Calculated properties

With PBEsol+DMFT, we obtain for HfZrIr<sub>2</sub>Ni<sub>2</sub> (#6) a largest long-lived d-shell local moment in the paramagnetic state of 0.106 μ_B, a largest instantaneous d-shell magnetic moment of 1.037 μ_B and a mass enhancement factor of 1.254.

Calculations on a (10-10)-oriented film of MgLaCu<sub>2</sub> (approximately 8 Å thick) with DFT-r2SCAN yield a DOS within ~0.2 eV of E<sub>F</sub> of 0.685 states/eV per atom.

Calculations on the (10-10) surface of ZrPdSi (P-62m) (17.1 Å film) with DFT-PBEsol yield a work function of 3.34 eV.

With DFT-PBEsol, we obtain for a (110) slab of TbPo (#225) (t<sub>film</sub> = 9.0 Å) (remark: doubtful) a DOS within ~0.2 eV of E<sub>F</sub> of 4.135 states/eV per atom.